formula & space group & system & method & remark & result \\
\hline
cubic yttrium oxide & Ia$\bar{3}$, No. 206 & Ca$_{Y}$, 8a site, CN = 6 (O), d$_{avg}$ = 2.28 Å & r2SCAN with HSE06 band edges & this method missed its lab check & highest stable charge 1 e \\
orthorhombic antimony selenide & - & Zn$_{i}$ & DD-RSH-CAM & a further charge may be stable; a lower state may be missing; this method missed its lab check & highest stable charge 2 e; lowest stable charge 0.00 e \\